WC run on cubic AlO6PbSrTa (F-43m, No. 216) (remark: doubtful: it includes the strain energy of another functional's geometry) finished: enthalpy of mixing ΔH_mix from the Fm-3m end members Sr2AlTaO6 and Pb2AlTaO6 = -0.470 meV atom⁻¹